DFT results

wurtzite ZnO in P63mc, vanadium (V, which isn't a vacancy) on Zn's site, charge +2, spin 1/2, about Cs symmetry, nucleus: Zn with 4 O at 1.94 to 2.10 Å, 3.28 Å from the atom with the most spin, mean of 4 alike
functional: hybrid DFT (HSE06)
remark: the isotropic part lacks core polarization
zinc-67 hyperfine interaction along the principal axis of weakest coupling: 3.87 MHz
⁶⁷Zn HFC tensor eigenvalue of intermediate magnitude: 3.98 MHz
zinc-67 hyperfine interaction along the principal axis of strongest coupling: 4.87 MHz

IGZO in No. 10, Zn_Ga-H_i, Ga and Zn ordered in rows, charge +1, spin 1/2, about C1 symmetry, nucleus: Zn with 4 O at 1.93 to 1.99 Å, 2.48 Å from the atom with the most spin
functional: hybrid DFT (HSE06)
remark: the isotropic part lacks core polarization
zinc-67 hyperfine interaction along the principal axis of weakest coupling: -16.9 MHz
⁶⁷Zn HFC tensor eigenvalue of intermediate magnitude: -24.2 MHz
zinc-67 hyperfine interaction along the principal axis of strongest coupling: -25.9 MHz